## the reaction Al(Me-amd)Cl2* → Al(Me-amd)Cl* + Cl* on Al/Ir-terminated IrAl(110), Me-amd: N,N'-dimethylacetamidinate
r2SCAN+rVV10//rev-vdW-DF2 results
remark: this method puts whole depositions too far uphill
reaction energy with each species adsorbed separately: -0.01 eV

## tetragonal (P42/nmc) ZrO2 with Y on 12.5% of the cation sites, Ce on 6.25% of the cation sites and compensating vacancies on 3.12% of the O sites, stress-free, one quasi-random Zr26Y4Ce2O62 cell
r2SCAN+rVV10 results
remark: the tetragonal cell is distorted, and is tetragonal only on average
density: 6.045 g/cm³
effective frequency of the polar lattice vibrations: 252 cm-1

## F interstitial defect in a low-density amorphous InGaZnO4 network (5.53 g cm⁻³), fluoride site in the -1 state, F–cation distances 2.02 Å (Zn) and 2.31 Å (In), EF at the CB edge, ref. ½F2
DD-PBE0 results
remark: a learned potential made the glass; not checked against measurements; one site in one model
formation energy in charge state -1: -4.43 eV

## reaction Zr(N(CH3)2)(Cp)* → Zr(N(CH3)2)* + (Cp)* on Si-terminated ZrSi2(021) (axes c < a < b)
harmonic transition-state theory on optB88-vdW//rev-vdW-DF2 results
remark: the same calculation in rev-vdW-DF2 missed its lab check on barriers; the barrier may be too low, as DFT didn't follow the whole path; a much lower path may exist
log10(k1/s⁻¹), forward step, T = 200 °C: -3.6
log10(k1/s⁻¹), forward step, T = 300 °C: -0.4
log10(k1/s⁻¹), forward step, T = 400 °C: 1.9
lg(k_rev/s⁻¹) at 300 °C, site-normalised, unit coverages: 6.8

## GeH(SiH3)F-H + CH3CO3H reaction in water (Ge-H bond oxidation, SiGe cluster model), with 3 extra water molecules treated explicitly, 1 mol L⁻¹ etchant, oxidation via a multistep mechanism
ωB97M-V/SMD//B3LYP-D4 results
remark: this method missed its lab check; no saddle was found, so a constrained structure stands in for it
Eel(TS1, Ge-O formation) − Eel(separated reactants): -25.1 kJ/mol

## a free-standing (001) film of 6 cation layers cut from polar orthorhombic (Pca21) Hf0.5Zr0.5O2, polar axis c, Hf and Zr in alternate planes, at +1.5% biaxial strain, with 1 × (OH⁻ added on the positive face and H⁺ added on the negative face) per 27 Å² cell
r2SCAN+rVV10 results
remark: not checked against measurements
average bond length of OH coordinated to 2 cations on the negatively polarized surface: 2.20 Å
mean Bader charge of μ_2-OH on the face at the negative end of the polarization: -0.68 e

## GaAs (F-43m) with 6.25% of the Ga atoms replaced by Sn (1.4×10²¹ cm⁻³), periodically doped with neutral impurities, r2SCAN cell parameters from before doping, excluding SOC
HSE06 on r2SCAN geometries results
remark: not checked against measurements
root-mean-square matrix element for electron scattering by dopants, multiplied by the cell volume, at wavevector transfer 1.11 Å⁻¹ and 0.41 eV from the band edge: 54 eV Å³

## gas-phase electron-impact dissociative ionization Rh(CO)(NO) + e⁻ → CO⁺ + Rh(NO) + 2e⁻
B2GP-PLYP-D3(BJ)//ωB97X-D3(BJ) results
remark: not checked against measurements
thermodynamic threshold (T = 0 K): 15.86 eV

## amorphous indium gallium zinc oxide with an atomic ratio of In:Ga:Zn = 2:1:2, O atom (neighbours Ga at 1.85 Å (which has 4 O), Zn at 1.99 Å (5 O), In at 2.19 Å (6 O)), defect-free, melt-quenched sample 3, broadened by 1 eV, energy scale aligned to the experimental peak of ZnO
LAK with a full core hole on r2SCAN geometries results
remark: such values missed their lab check; a learned potential made the glass
photon energy at which the O K-edge absorption cross section first reaches 0.25 Mb: 531.91 eV
centroid energy of the O K-edge absorption spectrum between 528 and 548 eV: 538.41 eV
O K-edge XAS peak position (1st of 3 peaks): 536.0 eV
O K-edge XAS peak position (peak 2 of 3): 538.7 eV
energy position of peak 3 of 3 in the O K-edge absorption spectrum: 544.5 eV

## breakup of the free negative ion PO2H⁻ into PO2⁻ and H fragments
ωB97M-V//ωB97X-D3(BJ) results
remark: not checked against measurements
dissociation energy at 0 K: 1.17 eV

## dissociation of adsorbed Ru(C2H5)F4 into adsorbed Ru(C2H4)F4 and H on Ru(0001)
harmonic transition-state theory on RPBE//rev-vdW-DF2 results
log10(k1/s⁻¹), forward step, T = 200 °C: 3.6
log10(k1/s⁻¹), forward step, T = 300 °C: 5.1
log10(k1/s⁻¹), forward step, T = 400 °C: 6.2
lg(k_rev/s⁻¹) at 300 °C, site-normalised, unit coverages: 1.8

## cubic cobalt silicide CoSi2 in Fm-3m, freestanding 0.71-nm-thick (100)-oriented thin film, 5 atomic layers thick, Si-terminated top and bottom, top side covered with 7.1 ordered Cl adatoms per nm²
RPBE on rescaled r2SCAN geometries results
remark: not checked against measurements
surface binding energy per adsorbed Cl atom with respect to ½ Cl2 (negative if favourable, not ZPE-corrected): -1.79 eV

## OH-terminated amorphous HfO2 (6.7 OH nm⁻²), trimethylgallium adsorbed, cell footprint 1.19 nm²
r2SCAN+rVV10 results
remark: not checked against measurements; one patch of a glass that a learned potential made
E_ads of the molecule (negative = bound): -1.16 eV

## monoclinic (P21/c) Hf0.5Zr0.5O2, clamped to the polar phase's (111) plane at -1% biaxial strain, in its own lowest orientation, one quasi-random Hf16Zr16O64 cell
r2SCAN+rVV10 results
remark: not checked against measurements; the monoclinic phase is strongly distorted
energy above the polar Pca2_1 film: 31.8 meV per formula unit

## wurtzite AlN:Ge with 6.25% cation-site substitution and 2.08% of cation sites vacant for charge compensation, zero pressure, one Al44Ge3N48 SQS, single-domain state
HSE results
remark: not checked against measurements
e33: 1.59 C/m2
e31: -0.66 C/m2
e15: -0.32 C/m2
e31,f: -1.12 C/m2

## gas-phase dissociative ionization e⁻ + Ru(EtCp) → Ru⁺ + EtCp + 2 e⁻
r2SCAN-D4//ωB97X-D3(BJ) results
remark: not checked against measurements; an atom's spin-orbit lowering may be too small
thermodynamic threshold (T = 0 K): 10.60 eV

## gas-phase dissociative ionization e⁻ + SiMeCl3 → SiCl3 + CH3⁺ + 2 e⁻
CCSD(T)//ωB97X-D3(BJ) results
remark: not checked against measurements
thermodynamic threshold (T = 0 K): 13.83 eV

## hydroxylated β-Ga2O3 substrate, (010) face, OH site density 5.8 nm^-2 (terminal) and 5.8 nm^-2 (bridging), reaction O-H* + ZrCl4 → O-ZrCl3* + HCl (first ligand exchange), cell cross-section 1.37 nm² parallel to the surface
rev-vdW-DF2//r2SCAN+rVV10 results
remark: not checked against measurements
E_ads of the unreacted molecule (negative = bound): -2.08 eV
reaction energy at the most stable site found, from separated reactants to separated products: -1.59 eV

## beta-Si3N4, O_i-C_N associate, charge +1, on the N site with 3 Si at 1.73 Å, atom: Si with 1 O at 1.62 Å and 3 N at 1.67 to 1.70 Å, 1.6 Å from the defect
r²SCAN results
ground-state partial charge on silicon from Bader analysis: 3.10 e
shift in the QTAIM atomic charge of Si from its value in the defect-free crystal: 0.02 e

## cyclo[CH2CH2CH2CHCH2CH2CHCH] adsorbed on Si-terminated IrSi(011) (axes b < a < c)
rev-vdW-DF2 results
shortest C-Ir distance (adsorbate C, surface Ir): 2.23 Å
shortest C-Si distance (adsorbate C, surface Si): 1.90 Å
largest C-C bond length inside the adsorbate: 1.55 Å

## an isolated pair of neutral O and Ar atoms, lowest electronic state found, head-on collision, by centre-of-mass energy
scalar-relativistic r2SCAN results
remark: not checked against measurements
minimum internuclear distance at a collision energy of 1 eV: 1.955 Å
minimum internuclear distance at a collision energy of 3 eV: 1.402 Å
minimum internuclear distance at a collision energy of 10 eV: 1.151 Å
minimum internuclear distance at a collision energy of 30 eV: 0.955 Å
minimum internuclear distance at a collision energy of 100 eV: 0.747 Å
minimum internuclear distance at a collision energy of 300 eV: 0.554 Å

## Si, C_i-C_Si associate, charge -1, spin 1/2, about C2v symmetry, nucleus: Si with 1 C at 1.89 Å and 3 Si at 2.35 to 2.42 Å, 1.89 Å from the atom with the most spin, mean of 2 alike
HSE results
remark: the isotropic part lacks core polarization
²⁹Si A-tensor principal component of least magnitude: 33.1 MHz
²⁹Si A-tensor principal component of second-largest magnitude: 34.9 MHz
largest-magnitude principal value of the ²⁹Si hyperfine tensor: 36.1 MHz

## tetragonal yttrium nickel germanide YNi2Ge2 in I4/mmm, (101) single crystal, in-plane transport perpendicular to [010], fully diffuse surface scattering (p = 0)
r2SCAN + a Boltzmann size-effect model results
remark: not checked against measurements; its bulk resistivity comes from a calculation that missed its lab check
resistivity of a 5 nm wide square wire at 295 K: 34.3 μΩ cm
resistivity of a 10 nm wide square wire at 295 K: 25.5 μΩ cm
resistivity of a 20 nm wide square wire at 295 K: 21.2 μΩ cm

## polar orthorhombic ZrO2 (space group 29) with cation-site Lu at 12.5% and compensating O vacancies on 3.12% of the O sublattice, zero external stress, random alloy modelled by one Zr28Lu4O62 SQS
r²SCAN results
remark: not checked against measurements
tr(ε∞)/3: 4.87

## monoclinic (P21/c) HfO2 with N on 3.12% of the anion sites and compensating vacancies on 1.56% of the O sites, stress-free, Hf32O61N2 cell
LDA results
remark: not checked against measurements
tr(ε∞)/3: 5.06

## β-ZrF4(100) with one ZrF4 adunit, reaction Zr* + 4 F* + pyridine(g) → ZrF4(py)(g) (py = pyridine) at the added Zr atom (originally bonded to 6 F), simulation cell with a 1.54 nm² cross-section parallel to the surface
ωB97M-V//r2SCAN+rVV10 results
remark: not checked against measurements
overall energy of reaction per atom etched: 0.92 eV

## single Fe atom on freestanding h-BN monolayer with a 21.8° tilt grain boundary of pentagon-heptagon (5-7) pairs containing N-N bonds
RPBE on r2SCAN+rVV10 geometries results
remark: not checked against measurements; a trap on the path costs more to leave; from below, a trap on the path costs more to leave
out-of-plane diffusion barrier across the sheet from the top side, from the landing site: 0.82 eV
activation energy for passing through the sheet from below, starting from the landing site: 1.01 eV

## OH-terminated amorphous SiO2 (4.1 OH nm⁻²), methoxo(methyl)bis(methylcyclopentadienyl)hafnium adsorbed on a full inhibitor layer of bis(dimethylamino)dimethylsilane (bound by SiMe2(NMe2)2 + H* → SiC4H12N* + C2H7N; 2.1 per nm²), lateral cell area 1.45 nm², under 10 Pa of gas
transition-state theory on ωB97M-V//r2SCAN+rVV10 results
remark: not checked against measurements; one patch of a glass that a learned potential made; the slab has a lower form; with estimated vibrations
lg θeq for molecular adsorption at 250 °C, with no reactions considered: -5.6

## rutile TiO2 with 2 Ti replaced by Al and 2 O by F in a supercell of 8 formula units, lowest-energy configuration found, relaxed to zero stress, space group Cm, parent rutile axes with a ≤ b
r2SCAN+rVV10 results
remark: not checked against measurements
unit cell parameter a: 4.567 Å
b: 4.567 Å
cell length c: 2.918 Å
formula-unit volume: 30.41 Å3
greatest deviation of any interaxial angle from 90°: 1.8 °

## amorphous In-Ga-Zn oxide (In:Ga:Zn = 4:2:3), In atom (bonded to 5 O and 1 H; to 6 O without the defect; 1.90 Å from the defect) at an O vacancy holding one H (charge +1; as H on metal; the missing O was bonded to 3 In and 1 Zn; nearest metals In at 2.1 Å, In at 2.3 Å, Zn at 2.4 Å, In at 2.7 Å and Zn at 3.1 Å)
HSE06 on r2SCAN geometries results
remark: such values missed their lab check, which had only other elements; a learned potential made the glass
¹¹⁵In C_Q: -120 MHz

## the reaction Ni(CH2CHCH2)(Cp)* → Ni(CH2CHCH)(Cp)* + H* on Ni(111)
r2SCAN+rVV10//rev-vdW-DF2 results
remark: this method puts whole depositions too far uphill
reaction energy with each species adsorbed separately: -1.85 eV

## gas-phase dissociative electron attachment e⁻ + InF3(OMe2) → InF2(OMe2) + F⁻
B2GP-PLYP-D3(BJ)//ωB97X-D3(BJ) results
remark: not checked against measurements
thermodynamic threshold (T = 0 K): 1.33 eV